Relaxed structures from a DFT study of these cases:
- an O vacancy with added N near the interface of amorphous La2O3 on amorphous SiO2
- an O vacancy near the interface of amorphous La2O3 on amorphous SiO2

They can include metastable forms and reference structures, such as a clean host or a free molecule. Learned potentials proposed many of the starting structures, and made any amorphous part.

A periodic cell (La36NO123Si35, net moment 1 μB), relaxed in HSE06:
195
Lattice="11 0 0 0 11 0 0 0 26.0342" pbc="T T T"
Si 1.345 3.875 0.062
La 4.891 10.418 0.104
O 5.678 8.089 0.263
O 0.966 8.164 0.329
La 1.322 0.866 0.467
O 7.401 10.797 0.605
O 9.966 0.398 0.84
La 8.697 2.997 0.776
O 2.704 3.342 0.845
O 0.092 3.246 0.864
La 10.312 6.444 0.909
O 3.001 10.472 1.1
La 2.796 6.971 1.38
O 6.1 3.271 1.55
O 8.781 4.947 2.198
O 9.496 8.217 2.546
La 7.253 8.97 2.495
O 5.366 10.55 2.459
O 0.897 6.097 2.586
La 6.47 5.3 2.816
O 1.295 0.939 2.934
O 8.595 2.038 2.85
O 4.101 5.684 2.919
La 10.062 0.056 3.297
La 2.721 3.8 3.333
La 6.346 1.513 3.418
O 2.738 8.257 3.368
La 3.087 10.568 3.472
O 6.369 7.477 4.031
O 4.116 2.255 4.111
La 9.607 3.878 4.217
La 0.183 7.554 4.199
O 7.93 10.233 4.351
O 6.988 4.081 4.582
O 0.397 9.818 4.831
O 0.989 3.626 4.873
La 3.987 7.101 4.942
O 10.101 1.627 5.053
O 3.551 4.895 5.6
O 10.018 5.76 5.63
O 6.349 1.422 5.738
La 1.217 1.512 5.796
O 3.012 10.721 5.948
O 1.783 7.329 6.071
La 7.31 8.545 6.089
La 5.319 3.448 6.155
La 8.462 0.962 6.5
La 1.409 5.106 6.75
O 5.168 8.166 6.849
La 1.335 9.433 7.017
O 8.714 3.064 7.579
O 7.294 10.295 7.648
O 10.514 10.921 7.634
La 8.771 5.565 7.723
La 4.796 10.58 7.672
O 1.406 2.76 7.751
O 8.674 7.844 7.805
O 6.263 4.92 8.051
O 4.963 2.032 8.264
O 10.893 5.275 8.607
O 2.736 10.128 8.655
O 2.89 5.39 8.807
La 4.834 6.734 9.01
La 9.239 9.714 9.147
La 6.986 2.931 9.234
La 10.512 2.898 9.262
La 3.117 2.954 9.374
O 5.062 9.088 9.815
O 8.872 1.348 10.012
O 8.574 4.473 10.114
La 1.16 6.126 10.393
O 10.982 8.484 10.46
O 1.134 3.737 10.748
La 2.874 9.922 10.874
O 2.625 1.303 10.951
O 6.142 6.551 11.098
N 3.239 7.371 11.11
O 8.426 9.809 11.404
O 6.494 2.372 11.534
O 4.166 3.814 11.515
La 6.315 8.822 11.677
La 8.036 5.345 12.089
La 8.498 1.129 12.188
Si 5.38 3.162 12.386
O 4.87 10.576 12.413
La 1.979 2.651 12.593
O 10.693 6.277 12.632
La 10.248 8.746 12.612
La 4.291 6.055 12.827
O 0.01 1.487 12.977
O 1.517 9.709 13.031
O 8.823 3.369 13.214
O 6.033 4.421 13.154
O 1.981 5.103 13.214
O 4.605 2.103 13.394
O 8.197 7.575 13.354
Si 4.734 0.496 13.704
Si 0.587 5.643 13.824
O 5.704 7.678 13.889
O 9.503 10.706 13.958
O 3.316 0.202 14.438
Si 10.594 0.8 14.394
Si 2.027 10.202 14.464
O 6.072 0.343 14.638
O 10.769 4.476 14.621
Si 7.154 7.741 14.589
Si 9.456 3.496 14.681
O 0.941 6.822 14.94
O 0.861 0.11 15.174
O 9.938 2.048 15.259
O 2.489 8.902 15.333
O 3.529 6.372 15.43
O 7.362 9.159 15.364
O 8.305 4.123 15.663
O 7.452 6.61 15.72
Si 2.224 7.375 15.745
Si 6.708 10.521 15.892
O 5.67 4.796 16.181
Si 7.275 5.153 16.366
Si 4.255 5.438 16.603
O 7.817 0.404 16.676
O 5.484 10.217 16.905
O 3.147 4.314 16.965
O 2.099 7.359 17.36
O 1 2.889 17.729
O 4.491 6.431 17.857
Si 8.31 1.152 18.015
O 7.636 5.158 17.959
O 9.918 1.335 18.102
O 7.599 2.596 18.173
Si 2.406 3.539 18.178
Si 3.342 7.443 18.41
O 3.928 8.92 18.544
Si 5.208 9.88 18.45
O 3.429 2.377 18.623
Si 10.783 2.544 18.747
O 9.796 3.826 18.903
Si 8.177 3.94 18.88
O 6.537 9.163 19.078
O 4.857 0.239 19.255
O 7.883 0.35 19.337
O 1.987 4.536 19.391
Si 3.788 1.313 19.781
O 2.871 6.94 19.842
Si 7.622 9.93 20.014
O 0.392 2.163 20.207
O 9.062 9.22 20.247
O 2.455 0.541 20.268
O 7.671 4.054 20.409
Si 2.521 5.535 20.541
O 4.42 2.178 20.996
Si 1.129 1.007 21.084
O 3.854 4.828 21.103
O 0.335 8.207 21.212
O 0.075 10.801 21.177
Si 10.273 9.416 21.329
O 6.853 10.171 21.405
O 1.499 5.939 21.74
Si 4.418 3.536 21.867
Si 7.481 3.82 21.99
O 2.868 8.106 22.237
Si 1.349 7.49 22.255
O 5.903 3.871 22.35
O 1.662 1.545 22.516
O 8.028 2.371 22.503
O 8.169 5.009 22.817
O 9.562 9.421 22.767
Si 6.316 10.1 22.891
O 4.764 9.696 23.072
O 3.536 3.316 23.206
Si 3.876 8.386 23.448
O 6.392 0.551 23.596
O 7.178 9.027 23.73
Si 2.477 2.182 23.773
O 4.899 7.201 23.813
O 0.844 7.774 23.757
Si 7.559 1.66 23.896
Si 8.757 8.71 23.945
O 9.003 7.136 24.016
Si 8.312 5.686 24.278
O 8.792 0.872 24.61
O 1.375 2.979 24.673
O 3.374 1.324 24.803
O 3.053 8.697 24.82
O 0.957 10.333 24.772
O 6.974 2.717 24.93
O 6.868 5.978 24.985
Si 1.349 8.822 24.957
O 9.198 4.908 25.328
Si 5.514 6.828 25.293
O 9.174 9.314 25.378
La 4.856 3.48 25.741
O 1.347 5.449 25.936
Si 8.829 10.827 25.902
O 4.538 5.758 25.999

A periodic cell (La36NO123Si35, charge -1), relaxed in HSE06:
195
Lattice="11 0 0 0 11 0 0 0 26.0342" pbc="T T T"
Si 1.349 3.882 0.066
La 4.895 10.438 0.103
O 5.658 8.099 0.249
O 0.972 8.182 0.32
La 1.317 0.87 0.481
O 7.397 10.792 0.572
O 9.96 0.401 0.826
La 8.702 3.008 0.783
O 2.703 3.336 0.847
O 0.094 3.248 0.86
La 10.323 6.46 0.918
O 3.01 10.492 1.096
La 2.813 7.013 1.407
O 6.112 3.294 1.538
O 8.805 4.945 2.202
O 5.383 10.582 2.434
O 9.464 8.2 2.515
La 7.232 8.985 2.505
O 0.913 6.148 2.588
O 8.595 2.04 2.835
La 6.485 5.33 2.808
O 1.262 0.895 2.914
O 4.114 5.686 2.901
La 10.055 0.032 3.297
La 6.344 1.55 3.425
La 2.732 3.808 3.36
O 2.868 8.305 3.356
La 3.127 10.628 3.48
O 4.052 2.147 4.029
O 6.383 7.471 4.026
La 9.586 3.861 4.243
La 0.093 7.509 4.239
O 7.916 10.223 4.352
O 6.964 4.078 4.546
O 0.307 9.75 4.835
O 0.971 3.637 4.873
La 4 7.107 4.948
O 10.091 1.611 5.038
O 3.569 4.856 5.561
O 9.937 5.782 5.604
O 6.381 1.479 5.718
La 1.204 1.504 5.816
O 1.773 7.3 6.024
O 2.934 10.746 5.976
La 7.342 8.537 6.101
La 5.359 3.492 6.213
La 8.469 0.967 6.509
La 1.441 5.093 6.776
O 5.184 8.226 6.801
La 1.318 9.391 7.014
O 8.745 3.065 7.566
O 7.321 10.293 7.631
O 10.556 10.964 7.646
O 1.435 2.751 7.744
La 4.818 10.53 7.73
La 8.773 5.576 7.762
O 8.754 7.875 7.811
O 6.31 4.862 8.02
O 4.998 2.016 8.266
O 10.896 5.238 8.575
O 2.779 9.851 8.652
O 2.901 5.355 8.762
La 4.761 6.828 9.139
La 7.01 2.922 9.246
La 9.274 9.742 9.165
La 10.541 2.901 9.253
La 3.148 2.938 9.371
O 5.208 9.199 9.776
O 8.892 1.337 10.01
O 8.592 4.459 10.126
La 1.222 6.126 10.442
O 0.026 8.537 10.495
O 1.172 3.704 10.741
O 2.632 1.238 10.894
La 2.877 9.747 10.887
O 6.231 6.584 11.063
N 3.246 7.268 11.071
O 8.467 9.823 11.427
O 6.517 2.366 11.549
O 4.182 3.791 11.494
La 6.349 8.839 11.684
La 8.036 5.357 12.094
La 8.53 1.141 12.192
Si 5.397 3.169 12.386
O 4.842 10.536 12.444
La 2.018 2.583 12.552
O 10.698 6.267 12.642
La 10.274 8.748 12.633
La 4.224 6.104 12.761
O 0.01 1.5 13.005
O 6.037 4.436 13.14
O 1.525 9.737 13.065
O 8.826 3.37 13.235
O 1.951 5.016 13.272
O 4.621 2.094 13.385
O 8.207 7.587 13.373
Si 4.735 0.489 13.708
Si 0.575 5.624 13.843
O 5.701 7.698 13.888
O 9.512 10.715 13.993
Si 10.597 0.815 14.421
O 3.326 0.227 14.477
Si 2.034 10.23 14.495
O 6.083 0.338 14.635
Si 7.144 7.741 14.591
Si 9.438 3.505 14.707
O 10.706 4.534 14.694
O 0.946 6.842 14.924
O 0.869 0.137 15.207
O 9.941 2.063 15.288
O 3.522 6.395 15.432
O 2.486 8.927 15.367
O 7.361 9.147 15.395
O 8.261 4.091 15.687
O 7.437 6.598 15.717
Si 2.217 7.391 15.743
Si 6.71 10.52 15.891
O 5.646 4.79 16.192
Si 7.249 5.147 16.366
Si 4.236 5.45 16.592
O 7.816 0.409 16.677
O 5.481 10.235 16.908
O 3.123 4.33 16.96
O 2.082 7.363 17.362
O 0.989 2.896 17.736
O 4.477 6.434 17.856
Si 8.302 1.159 18.012
O 7.614 5.165 17.964
O 9.909 1.342 18.114
O 7.588 2.6 18.18
Si 2.396 3.549 18.172
Si 3.33 7.449 18.403
Si 5.198 9.887 18.447
O 3.919 8.926 18.538
O 3.423 2.387 18.611
Si 10.77 2.556 18.751
O 9.783 3.837 18.903
Si 8.162 3.948 18.878
O 6.525 9.166 19.079
O 4.845 0.244 19.257
O 7.872 0.353 19.332
O 1.983 4.54 19.395
Si 3.779 1.326 19.772
O 2.86 6.95 19.838
Si 7.616 9.932 20.006
O 0.378 2.179 20.215
O 9.06 9.224 20.227
O 2.444 0.559 20.26
O 7.66 4.062 20.409
Si 2.517 5.545 20.539
O 4.414 2.194 20.984
Si 1.119 1.02 21.083
O 3.854 4.844 21.099
O 0.328 8.213 21.202
O 0.071 10.807 21.162
Si 10.267 9.424 21.315
O 6.861 10.176 21.401
O 1.493 5.948 21.736
Si 4.411 3.548 21.863
Si 7.473 3.825 21.989
Si 1.343 7.501 22.249
O 2.86 8.119 22.223
O 5.895 3.878 22.347
O 1.654 1.551 22.515
O 8.021 2.375 22.494
O 9.549 9.434 22.747
O 8.165 5.01 22.815
Si 6.312 10.11 22.884
O 4.76 9.705 23.04
O 3.522 3.327 23.193
Si 3.871 8.401 23.432
O 6.384 0.562 23.582
O 0.838 7.789 23.748
O 7.172 9.039 23.726
Si 2.472 2.19 23.773
O 4.893 7.215 23.793
Si 7.555 1.666 23.891
Si 8.753 8.719 23.93
O 8.996 7.145 23.977
Si 8.307 5.7 24.272
O 8.791 0.869 24.587
O 1.375 2.991 24.669
O 3.378 1.333 24.791
O 3.05 8.719 24.8
O 0.955 10.349 24.757
O 6.972 2.723 24.923
Si 1.348 8.84 24.949
O 6.862 6.001 24.969
O 9.193 4.931 25.326
Si 5.5 6.839 25.278
O 9.184 9.317 25.358
La 4.85 3.49 25.758
O 1.352 5.455 25.942
Si 8.83 10.829 25.886
O 4.525 5.766 25.973

A periodic cell (La36O124Si35), relaxed in r2SCAN:
195
Lattice="11 0 0 0 11 0 0 0 26.0342" pbc="T T T"
La 4.932 10.535 0.067
O 5.902 8.118 0.34
O 0.949 8.251 0.311
O 4.775 5.788 0.365
La 1.505 0.932 0.506
O 2.736 3.601 0.73
O 7.575 10.94 0.728
La 8.796 3.085 0.819
La 10.358 6.535 0.837
O 10.139 0.477 0.858
O 0.212 3.461 0.987
O 2.997 10.226 1.078
La 2.837 7.246 1.373
O 6.423 3.415 1.51
O 8.811 5.072 2.308
O 1.034 6.201 2.443
La 7.322 8.945 2.375
O 5.493 10.409 2.434
O 9.625 8.379 2.577
La 6.304 5.386 2.713
O 8.681 2.058 2.958
O 1.4 1.01 3.105
La 6.433 1.54 3.081
La 2.168 4.059 3.123
O 3.961 5.602 3.297
La 3.328 10.61 3.349
La 10.162 10.993 3.328
O 2.796 8.375 3.38
O 6.322 7.531 4.007
La 0.04 7.357 4.296
O 8.007 10.313 4.315
O 6.784 3.922 4.449
La 9.29 4.019 4.367
O 0.538 4.621 4.833
La 4.043 7.303 5.016
O 10.247 1.738 5.126
O 3.033 3.2 5.172
O 0.045 9.634 5.151
O 5.858 1.257 5.425
O 9.094 6.422 5.568
La 1.421 1.605 5.674
O 2.949 10.628 5.79
La 7.614 8.396 5.941
La 8.25 1.057 6.104
La 5.185 3.558 6.117
O 1.695 7.346 6.075
O 4.039 5.591 6.724
La 1.744 5.071 6.841
O 5.335 8.33 6.858
La 1.334 9.468 7.014
La 4.949 10.785 7.148
O 8.633 3.025 7.444
O 7.443 10.468 7.467
O 1.609 2.702 7.74
La 8.758 5.618 7.834
O 10.764 0.129 7.991
O 6.426 4.904 8.035
O 5.105 2.056 8.154
O 8.381 7.854 8.158
O 10.969 5.042 8.392
La 5.009 6.627 8.631
O 3.107 10.657 8.669
La 10.518 2.518 8.953
O 2.444 6.792 9.065
La 7.028 2.936 9.244
La 9.167 9.871 9.155
La 3.103 2.092 9.42
O 3.051 5.7 9.894
O 8.71 1.291 10.033
O 8.768 4.539 10.144
La 0.673 5.716 10.434
O 0.087 8.568 10.488
O 1.044 3.358 10.617
La 2.31 9.621 10.675
O 6.166 6.432 10.954
O 2.52 0.882 11.249
O 4.061 8.233 11.219
O 4 3.598 11.396
O 8.427 9.75 11.409
O 6.546 2.694 11.583
La 6.294 8.7 11.752
La 7.899 5.213 12.112
La 8.281 1.036 12.257
Si 5.241 3.228 12.377
La 4.109 6.149 12.361
O 5.818 10.944 12.401
La 1.86 2.56 12.599
O 10.449 6.196 12.67
La 10.138 8.689 12.662
O 10.84 1.411 12.846
O 1.803 5.144 12.933
O 1.474 9.433 12.973
O 5.687 4.575 13.148
O 8.721 3.271 13.303
O 8.036 7.553 13.323
O 4.6 2.106 13.412
Si 5.001 0.534 13.647
Si 0.491 5.605 13.77
O 5.568 7.623 13.832
O 3.6 10.798 14
O 9.59 10.566 14.082
Si 10.65 0.743 14.318
Si 2.164 10.078 14.267
O 10.811 4.359 14.574
Si 7 7.688 14.581
Si 9.463 3.412 14.713
O 1.14 0.236 14.864
O 6.075 0.519 14.882
O 0.921 6.768 14.867
O 10.024 1.969 15.253
O 3.488 6.265 15.338
O 2.494 8.848 15.287
O 7.202 9.136 15.311
O 8.367 4.103 15.724
O 7.368 6.562 15.699
Si 2.229 7.308 15.674
Si 6.689 10.506 15.983
O 5.667 4.692 16.167
Si 7.253 5.098 16.372
Si 4.247 5.375 16.525
O 7.887 0.259 16.774
O 3.144 4.263 16.957
O 5.482 10.191 17.006
O 2.101 7.316 17.295
O 1.017 2.852 17.729
O 4.494 6.409 17.756
O 7.59 5.117 17.973
Si 8.337 1.092 18.076
O 9.942 1.299 18.13
O 7.606 2.537 18.184
Si 2.429 3.492 18.186
Si 3.342 7.395 18.356
Si 5.203 9.835 18.544
O 3.457 2.329 18.634
O 3.923 8.868 18.573
Si 10.788 2.539 18.744
O 9.79 3.818 18.863
Si 8.165 3.9 18.882
O 6.543 9.131 19.172
O 4.851 0.185 19.366
O 7.917 0.328 19.426
O 2.01 4.473 19.416
Si 3.78 1.29 19.831
O 2.865 6.888 19.789
Si 7.645 9.901 20.09
O 0.377 2.192 20.218
O 2.425 0.534 20.288
O 9.081 9.172 20.311
O 7.685 4.014 20.424
Si 2.534 5.508 20.543
O 4.391 2.173 21.048
Si 1.1 1.03 21.093
O 3.884 4.838 21.121
O 0.433 8.255 21.208
O 0.033 10.835 21.202
Si 10.31 9.409 21.37
O 6.899 10.162 21.49
O 1.504 5.936 21.735
Si 4.423 3.543 21.907
Si 7.5 3.791 22.012
Si 1.412 7.492 22.262
O 2.978 7.994 22.289
O 5.921 3.845 22.381
O 1.631 1.597 22.509
O 8.052 2.334 22.508
O 8.201 4.993 22.829
O 9.628 9.387 22.826
Si 6.377 10.059 22.978
O 3.517 3.356 23.24
O 4.838 9.608 23.16
Si 3.937 8.302 23.542
O 6.451 0.512 23.697
O 0.866 7.857 23.737
Si 2.436 2.225 23.769
O 7.248 8.979 23.8
Si 7.638 1.64 23.931
O 4.895 7.103 24.029
Si 8.832 8.698 24.024
O 9.085 7.119 24.118
Si 8.376 5.652 24.298
O 8.898 0.851 24.605
O 1.309 3.001 24.671
O 3.317 1.327 24.781
O 1.007 10.428 24.775
O 3.057 8.695 24.851
Si 1.368 8.904 24.94
O 7.092 2.722 24.954
O 6.954 5.934 25.04
O 9.304 4.866 25.314
Si 5.643 6.795 25.472
O 9.234 9.333 25.46
O 1.298 5.594 25.734
La 4.909 3.347 25.828
Si 1.35 4.032 25.995
Si 8.974 10.888 25.953
